Calculated properties

Au2V in Immm was studied in PBEsol (remark: not the ground state), where its net magnetic moment equals 0.55 μB/atom.
F6LiTiTl in P312 was studied in DD-r²SCANH, where its calculated band gap equals 7.36 eV.